DFT-r2SCAN run on Cd2GeSe4 (#39) finished: lattice constant a = 8.127 Å, unit-cell edge length b = 7.993 Å, unit-cell edge length c = 11.77 Å, volumetric mass density = 5.327 g/cm3, mean nearest-neighbour (NN) spacing = 2.467 Å, shortest interatomic distance involving Cd = 2.572 Å
GAM run on Sn7S5SeTe (R3m) (remark: doubtful: it includes the strain energy of another functional's geometry) finished: formation energy from the elements = -0.2 eV per atom
sX-LDA run on Ga2Al3AsSb4 (#8), [010] axis strained uniaxially by -1% finished: calculated E_g^dir = 0.795 eV
DFT (LDA) run on BaZnPbGa2 (Imm2) finished: formation energy from the elements = -0.4 eV per atom
HSE06+D3(BJ) run on VS3 (#2) finished: magnetic moment = 0.0 μB per atom
DFT-PBEsol run on Nb2C (P-3m1), +0.75% biaxial strain in the (10-10) plane finished: volume per atom = 14 A^3/atom
PET-OMat-S (machine-learned potential) run on Zr3Sc3Rh4In6 (#38), P = 4 GPa finished: volume per atom = 19 A^3/atom
DFT-PBEsol run on In4AlN3As2 (#8), [010] axis strained uniaxially by -2% finished: N(E) within ~0.2 eV of E_F = 0.107 states/eV per atom, ΔE vs. the undeformed cell = 2.016 meV per atom, uniaxial stress (+ tensile, − compressive) = -1.747 GPa
HISS+SOC run on Sr4AuZn3 (#25) finished: calculated energy gap = 0.0 eV
DFT-PBEsol run on Pd5Ag2As (I4/mmm), -2.25% biaxial strain in the (110) plane finished: N(E) within ~0.2 eV of E_F = 0.488 states/eV per atom, ΔE vs. the undeformed cell = 5.484 meV per atom, average in-plane stress (tensile positive) = -2.288 GPa
DFT-PBEsol run on PtAu8 (#139) finished: wavenumber of the lowest-lying optical phonon at the Brillouin zone centre (negative if imaginary) = 73.38 1/cm
EAM (force field) run on CoPt2Ni8 (C2/m), +0.5% biaxial strain in the (010) plane finished: volume per atom = 11 A^3/atom